When the band of the O-H stretch of hydrogen-bonded OH bonded to In and Si (one mode per cell) at the reacting site after the step In-O-H* + HfCl4 → In-O-HfCl3* + HCl (earlier: InMe3 binds at O-H and loses Me as CH4, then H2O replaces the grafted group's Me with OH, releasing CH4 (twice)) on α-cristobalite SiO2(101) with a single-silanol density of 4.9 nm⁻² (1.6 nm² cell) is calculated with PBEsol (remark: such values missed their lab check in r2SCAN+rVV10; another conformer than in r2SCAN+rVV10; the product may have lower forms), the harmonic wavenumber is 2955 1/cm.